Calculated properties

Calculations on the (110) Sc4Ru3Si surface [P4/mmm, #123] (t_film = 6.9 Å) with DFT (r2SCAN) yield a vacuum work function of 4.25 eV. With DFT (r2SCAN), we obtain for Cs4Cu2SbBi [Amm2, #38] an E_f of -0.37 eV atom⁻¹.